Calculated properties

Within DD-PBE0 on r2SCAN geometries, Sr_i in amorphous InGaZnO4 (charge q = +2, EF − E_VBM = Eg/2, mean of the per-cell minimum-energy sites) (remark: not checked against measurements; a learned potential made the glass) is found to have a solution energy (atomic Sr reference) of -7.63 eV. Within r2SCAN+rVV10 on r2SCAN geometries, Na_i in amorphous Y2Si2O7 (charge q = +1, EF − E_VBM = Eg/2, mean of the per-cell minimum-energy sites) (remark: not checked against measurements; a learned potential made the glass; the glass settled further in some cells) is found to have a heat of solution relative to bulk Na of -2.16 eV and a solution energy (atomic Na reference) of -3.29 eV. The V_Al–N complex in TiAl3 (titanium trialuminide) [I4/mmm] (energetically most favorable Al site, N adjacent to 3 Al and 2 Ti, including the cost of creating the vacancy, relative to gas-phase N2 and elemental Al) was studied in PBEsol on rescaled r2SCAN geometries (remark: not checked against measurements), where its E_sol (no ZPE) equals 0.52 eV and its impurity solution energy after r2SCAN zero-point correction equals 0.53 eV. Within PBEsol on r2SCAN geometries, Rh_i in amorphous Zr41Si11N48 (initially placed in the largest voids and relaxed, averaged over sites) (remark: not checked against measurements; a learned potential made the glass) is found to have a heat of solution relative to bulk Rh of -0.24 eV. Ru(i) in Ta (elemental tantalum) [P4_2/mnm] was studied in RPBE on r2SCAN geometries (remark: not checked against measurements), where its heat of solution of Ru from bulk ruthenium equals 2.01 eV. Within PBEsol on r2SCAN geometries, interstitial Cu in Ta4N5 [I4/m] (remark: not checked against measurements) is found to have a heat of solution of Cu from bulk copper of 2.41 eV. Within r2SCAN+rVV10, one H2O molecule in amorphous HfO2 (at one cell's lowest site, centred 0.93 Å from the nearest atom of the undisturbed glass, closest contact H to O 1.51 Å) (remark: not checked against measurements; a learned potential made the glass; bonds of the glass change; for the intact gas, which may also react with the glass) is found to have a binding energy of the dissolved species in the host (free gas as zero, negative if bound) of -0.38 eV and an E_sol(with ZPE) − E_sol(without ZPE) of 0.13 eV. Ni on Ta's site in TaSi2 [P6222] was studied in PBEsol on r2SCAN geometries (remark: not checked against measurements), where its Ni impurity formation energy, referenced to bulk Ni and bulk Ta equals 2.17 eV. O trapped at a vacancy of Ru in RuAl [Pm-3m] (O next to 2 Al and 3 Ru, including the vacancy's formation, O taken from H2O with release of H2, removed Ru referred to the pure element) was studied in r²SCAN (remark: not checked against measurements), where its E_sol (no ZPE) equals 2.33 eV and its E_sol (with ZPE) equals 2.12 eV. One CO molecule in amorphous SiOCN with 11% H (modelled as Si40O40N18C10H14) (at one cell's lowest site, centred 2.73 Å from the nearest atom of the undisturbed glass, closest contact O to H 2.47 Å) was studied in r2SCAN on r2SCAN+rVV10 geometries (remark: not checked against measurements; the glass is a bond-switching model; for the intact gas, which may also react with the glass), where its binding energy of the dissolved species in the host (free gas as zero, negative if bound) equals -0.14 eV. Al(Ti) in Ti5Si3 (pentatitanium trisilicide) [P6_3/mcm] (lowest-energy inequivalent site) was studied in PBEsol on r2SCAN geometries (remark: not checked against measurements), where its Al impurity formation energy, referenced to bulk Al and bulk Ti equals 1.19 eV. Within r²SCAN, N trapped at a vacancy of Al in Al3Sc [Pm-3m] (N next to 3 Al and 2 Sc, including the vacancy's formation, N taken from NH3 with release of H2, removed Al referred to the pure element) (remark: not checked against measurements) is found to have an E_sol (no ZPE) of 1.18 eV and an E_sol (with ZPE) of 0.76 eV. Pt(Ti) in TiSi2 (titanium disilicide) [Fddd] (rich conditions defined by equilibrium with the elemental solids or by vacancy formation energies falling to zero, other intermetallic or compound phases disregarded) was studied in r²SCAN (remark: not checked against measurements), where its E_sol(Pt), Ti-rich, μ_Pt = E_bulk(Pt) equals 1.31 eV and its E_sol(Pt), Si-rich, μ_Pt = E_bulk(Pt) equals -0.27 eV. Within r2SCAN+rVV10, one NO molecule in amorphous silicon oxyfluoride (SiOF) whose F atomic fraction is 7% (represented by Si36F8O68) (most stable location in one simulation box, center-to-nearest-atom distance in undisturbed glass: 3.12 Å, shortest contact: N···O 2.91 Å) (remark: not checked against measurements; the glass is a bond-switching model; the search can miss sites where the gas takes an electron or reacts) is found to have a binding energy of the dissolved species in the host (free gas as zero, negative if bound) of -0.34 eV and an E_sol(with ZPE) − E_sol(without ZPE) of 0.02 eV. Co(Ti) in TiN (titanium(III) nitride) [Fm-3m] was studied in RPBE on r2SCAN geometries (remark: not checked against measurements), where its Co impurity formation energy, referenced to bulk Co and bulk Ti equals 3.88 eV. One N2 molecule in amorphous SiO2 of ordinary density, built by bond switching (at one cell's lowest site, centred 2.82 Å from the nearest atom of the undisturbed glass, closest contact N to O 2.89 Å) was studied in rev-vdW-DF2 on r2SCAN+rVV10 geometries (remark: not checked against measurements; the glass is a bond-switching model), where its binding energy of the dissolved species in the host (free gas as zero, negative if bound) equals -0.17 eV. Within RPBE on rescaled r2SCAN geometries, interstitial O in Rh [Fm-3m] (most stable site, O next to 4 Rh, O taken from O2 gas) (remark: the same calculation in r2SCAN missed its lab check on heats of solution) is found to have an E_sol (no ZPE) of 1.42 eV and an impurity solution energy after r2SCAN zero-point correction of 1.49 eV. Within rev-vdW-DF2 on r2SCAN+rVV10 geometries, one N2 molecule in borophosphosilicate glass (Si28B6P4O75, B:P:Si = 3:2:14) (most stable location in one simulation box, center-to-nearest-atom distance in undisturbed glass: 2.88 Å, shortest contact: N···O 2.84 Å) (remark: not checked against measurements; the glass is a bond-switching model) is found to have a binding energy of the dissolved species in the host (free gas as zero, negative if bound) of -0.20 eV. Within r2SCAN+rVV10, one H2 molecule in organosilicate glass (SiCOH) with one methyl group to three Si (modelled as Si30C10O55H30) (at one cell's lowest site, centred 2.82 Å from the nearest atom of the undisturbed glass, closest contact H to H 2.76 Å) (remark: not checked against measurements; the glass is a bond-switching model) is found to have a binding energy of the dissolved species in the host (free gas as zero, negative if bound) of -0.11 eV and an E_sol(with ZPE) − E_sol(without ZPE) of 0.06 eV. Within PBEsol on rescaled r2SCAN geometries, O(i) in Mo3Si (trimolybdenum silicide) [Pm-3n] (lowest-energy site, O referenced to gas-phase O2) (remark: not checked against measurements) is found to have an E_sol (no ZPE) of 0.54 eV and an impurity solution energy after r2SCAN zero-point correction of 0.60 eV. Co(Ti) in TiC (titanium(IV) carbide) [Fm-3m] (rich conditions defined by equilibrium with the elemental solids or by vacancy formation energies falling to zero, other intermetallic or compound phases disregarded) was studied in r²SCAN (remark: not checked against measurements), where its E_sol(Co), Ti-rich, μ_Co = E_bulk(Co) equals 3.24 eV and its E_sol(Co), C-rich, μ_Co = E_bulk(Co) equals 2.44 eV. Within PBEsol on r2SCAN geometries, Rh interstitial in hydrogenated amorphous silicon carbonitride (a-SiCN:H, 39 at.% H) (charge q = -1, EF − E_VBM = Eg/2, mean of the per-cell minimum-energy sites) (remark: not checked against measurements; the glass is a bond-switching model) is found to have a heat of solution relative to bulk Rh of 1.68 eV and a solution energy (atomic Rh reference) of -5.00 eV. Within r²SCAN, F(i) in TaN (tantalum(III) nitride) [P-6m2] (most favorable position, F surrounded by 3 Ta and 6 N atoms, with respect to F in gaseous F2) (remark: not checked against measurements) is found to have an E_sol (no ZPE) of 0.87 eV and an E_sol (with ZPE) of 0.95 eV. Within RPBE on r2SCAN geometries, W_i in amorphous Ta40W35Si25 (initially placed in the largest voids and relaxed, averaged over sites) (remark: not checked against measurements; a learned potential made the glass; the glass settled further at some sites) is found to have a heat of solution relative to bulk W of 1.38 eV. an additional K atom in porous low-k organosilicate (SiCOH) containing two CH3 groups for every three Si (charge q = +1, EF − E_VBM = Eg/2, mean of the per-cell minimum-energy sites) was studied in DD-PBE0 on r2SCAN geometries (remark: not checked against measurements; the glass is a bond-switching model), where its solution energy (atomic K reference) equals -3.30 eV. Within PBEsol on r2SCAN geometries, Pt on Al's site in TiAlN2 [I41/amd] (an ordered alloy) (remark: not checked against measurements) is found to have a Pt impurity formation energy, referenced to bulk Pt and bulk Al of 5.90 eV. Ag_i in amorphous Ru50Ta50 (initially placed in the largest voids and relaxed, averaged over sites) was studied in r²SCAN (remark: not checked against measurements; a learned potential made the glass), where its heat of solution relative to bulk Ag equals 1.57 eV. Co(i) in MoP (molybdenum monophosphide) [P-6m2] was studied in r²SCAN (remark: not checked against measurements), where its heat of solution of Co from bulk cobalt equals 2.58 eV. Within PBEsol on r2SCAN geometries, Ag_i in amorphous Hf41Si11N48 (initially placed in the largest voids and relaxed, averaged over sites) (remark: not checked against measurements; a learned potential made the glass) is found to have a heat of solution relative to bulk Ag of 0.79 eV. Within r2SCAN+rVV10 on rescaled r2SCAN geometries, H(i) in V (vanadium metal) [Im-3m] (energetically preferred site, H with 4 neighboring V, referenced to H2 gas) (remark: run without spin, though r2SCAN would give the crystal moments) is found to have an E_sol (no ZPE) of -0.50 eV and an impurity solution energy after r2SCAN zero-point correction of -0.38 eV. an extra Li atom in amorphous Al2SiO5 (charge +1, Fermi level at mid-gap, mean over cells' lowest sites) was studied in HSE06 on r2SCAN geometries (remark: not checked against measurements; a learned potential made the glass), where its solution energy (atomic Li reference) equals -4.27 eV. Within rev-vdW-DF2 on r2SCAN+rVV10 geometries, one HCl molecule in carbon-bridged OSG (SiCOH) with bridging CH2:O = 1:3 (model Si32C16O48H32) (most stable location in one simulation box, center-to-nearest-atom distance in undisturbed glass: 2.78 Å, shortest contact: H···O 1.92 Å) (remark: not checked against measurements; the glass is a bond-switching model) is found to have a binding energy of the dissolved species in the host (free gas as zero, negative if bound) of -0.50 eV.